Computed values

Formula, System, Theory, Remark, Weight of the assigned motion in the band [%]
bare β-Si3N4(0001), "band of the rock of CH3 bonded to C (mixed with the rock of CH3 bonded to N; rock of CH2 bonded to C and N; the 2nd highest in wavenumber of 4 such; 3 modes per cell) at the reacting site after the step Hf(NEtMe)4 → Hf(NEtMe)3* + NEtMe*, 1.5 nm² cell", r2SCAN+rVV10, the product may have lower forms, 35
OH-terminated α-cristobalite SiO2(101) with 4.9 single Si-OH groups per nm², "band of the bend of OH bonded to Si (mixed with the motion of the slab's own bonds; Si-O stretch of OH bonded to Si; 2 modes per cell) at the reacting site before the step O-H* + Ru(EtCp)(dmpd) → O-Ru(EtCp)* + Hdmpd (dmpd = 2,4-dimethylpentadienyl), lateral cell size 1.6 nm²", r2SCAN+rVV10, -, 54